1. CuCo2O3 in No. 156: r²SCAN+U mass density 6.01 g cm⁻³
2. K2Na3B3 in No. 99: r²SCAN mass density 1.15 g cm⁻³, ΔE vs. competing phases 36 meV/atom, E_coh 2.96 eV atom⁻¹, density of states at the Fermi level 0.38 per eV per atom
3. CuGaMoO5 in No. 12: r²SCAN mass density 4.73 g cm⁻³, ΔE vs. competing phases 62 meV/atom, E_coh 5.05 eV atom⁻¹
4. Ni4Si3 in No. 26: r²SCAN mass density 6.63 g cm⁻³, ΔE vs. competing phases 20 meV/atom, E_coh 5.14 eV atom⁻¹, density of states at the Fermi level 0.34 per eV per atom
5. Sr2V2O5 in No. 62: r²SCAN+U mass density 4.83 g cm⁻³, ΔE vs. competing phases 22 meV/atom
6. Ti2Si2O7 in No. 2: r²SCAN+U mass density 3.59 g cm⁻³, ΔE vs. competing phases 1 meV/atom
7. CdTi2Se4 in No. 227: r²SCAN mass density 5.23 g cm⁻³, ΔE vs. competing phases 49 meV/atom, E_coh 4.08 eV atom⁻¹, density of states at the Fermi level 0.53 per eV per atom
8. InMo3O3 in No. 12: r²SCAN mass density 7.35 g cm⁻³, E_coh 5.26 eV atom⁻¹, density of states at the Fermi level 0.273 per eV per atom
9. Ru2TeO6 in P42/mnm: r²SCAN mass density 6.99 g cm⁻³, E_coh 4.61 eV atom⁻¹, density of states at the Fermi level 0.293 per eV per atom
10. CuZnV2O6 in No. 2: r²SCAN+U mass density 5.09 g cm⁻³, ΔE vs. competing phases 25 meV/atom
11. Fe9(OH)27·5H2O in P1: r²SCAN+U+rVV10 mass density 2.69 g cm⁻³, ΔE vs. competing phases 58 meV/atom
12. NiPdSi in No. 189: r²SCAN mass density 8.60 g cm⁻³, ΔE vs. competing phases 41 meV/atom, E_coh 5.08 eV atom⁻¹, density of states at the Fermi level 0.23 per eV per atom
13. ZnMnCrTe3 in No. 99: r²SCAN+rVV10 mass density 5.60 g cm⁻³, ΔE vs. competing phases 136 meV/atom, E_coh 3.10 eV atom⁻¹, density of states at the Fermi level 0.30 per eV per atom
14. Ti4Fe3RuRh3Sn4 in No. 215: r²SCAN mass density 8.66 g cm⁻³, ΔE vs. competing phases 44 meV/atom, E_coh 5.05 eV atom⁻¹, density of states at the Fermi level 0.55 per eV per atom
15. Fe2MnGa in P4/mmm: r²SCAN mass density 7.78 g cm⁻³, ΔE vs. competing phases 30 meV/atom, E_coh 3.96 eV atom⁻¹, density of states at the Fermi level 0.57 per eV per atom
16. Ag2HfVO5 in No. 2: r²SCAN+U mass density 5.90 g cm⁻³, ΔE vs. competing phases 61 meV/atom, density of states at the Fermi level 0.03 per eV per atom
17. TiIn in No. 123: r²SCAN mass density 6.98 g cm⁻³, E_coh 3.80 eV atom⁻¹, density of states at the Fermi level 0.376 per eV per atom
18. Zr2MoO7 in No. 15: r²SCAN+rVV10 mass density 4.49 g cm⁻³, ΔE vs. competing phases 106 meV/atom, E_coh 6.81 eV atom⁻¹
19. ScSn2Bi3 in No. 129: r²SCAN+rVV10 mass density 8.73 g cm⁻³, ΔE vs. competing phases 154 meV/atom, E_coh 3.26 eV atom⁻¹, density of states at the Fermi level 0.57 per eV per atom
20. TaOI2Br in Cm: r²SCAN+rVV10 mass density 5.96 g cm⁻³, ΔE vs. competing phases 11 meV/atom, E_coh 4.50 eV atom⁻¹
21. BiTiO3 in P1: r²SCAN+U+rVV10 mass density 7.22 g cm⁻³, ΔE vs. competing phases 48 meV/atom, density of states at the Fermi level 0.04 per eV per atom
22. CrAl15C12 in No. 160: GGA-PBEsol mass density 3.11 g cm⁻³, ΔE vs. competing phases 87 meV/atom, density of states at the Fermi level 0.12 per eV per atom
23. Mo5N4 in No. 62: r²SCAN mass density 9.22 g cm⁻³, E_coh 5.72 eV atom⁻¹, density of states at the Fermi level 0.40 per eV per atom
24. Sc3MgPtP5 in No. 11: r²SCAN+rVV10 mass density 4.69 g cm⁻³, E_coh 5.07 eV atom⁻¹, density of states at the Fermi level 0.147 per eV per atom
25. MoO2 in Pbcn: r²SCAN+U mass density 6.14 g cm⁻³, density of states at the Fermi level 0.043 per eV per atom [experiment: MoO2 (monoclinic, P21/c): density = 6.44 g/cm³]
26. V3Fe2C2 in No. 139: r²SCAN mass density 6.54 g cm⁻³, ΔE vs. competing phases 133 meV/atom, E_coh 5.83 eV atom⁻¹, density of states at the Fermi level 0.41 per eV per atom
27. Ge2SiP4 in No. 82: r²SCAN+rVV10 mass density 3.56 g cm⁻³, ΔE vs. competing phases 50 meV/atom, E_coh 3.91 eV atom⁻¹
28. Ni2MnSe3 in No. 59: r²SCAN+rVV10 mass density 5.66 g cm⁻³, ΔE vs. competing phases 124 meV/atom, E_coh 3.97 eV atom⁻¹, density of states at the Fermi level 0.42 per eV per atom
29. CuRuO3 in Pmmm: r²SCAN mass density 5.18 g cm⁻³, ΔE vs. competing phases 208 meV/atom, E_coh 4.56 eV atom⁻¹, density of states at the Fermi level 0.35 per eV per atom
30. Cu3PdO4 in Pmmm: r²SCAN+U mass density 6.67 g cm⁻³, ΔE vs. competing phases 19 meV/atom
31. HfFeP in No. 62: r²SCAN mass density 10.46 g cm⁻³, ΔE vs. competing phases 19 meV/atom, E_coh 5.76 eV atom⁻¹, density of states at the Fermi level 0.39 per eV per atom
32. AgAl3O5 in No. 14: r²SCAN mass density 4.95 g cm⁻³, ΔE vs. competing phases 35 meV/atom, E_coh 5.87 eV atom⁻¹